{"formula": "bare rutile TiO2(110)", "case": "surface Ti atom (bonded to 5 O, and to C of the adsorbate; 0.9 Å below the adsorbate-free surface's top heavy atom) beside the adsorbed product of the step AlMe3 → AlMe2* + Me*, coverage 0.87 per nm²", "xc": "r2SCAN ΔSCF on r2SCAN+rVV10 geometries", "remark": "its lab check passed, but had no case like this; the product may have lower forms; less sure for a transition metal in a compound", "Ti 2p3/2 BE shift from the substrate line (initial-state part only) [eV]": -0.57}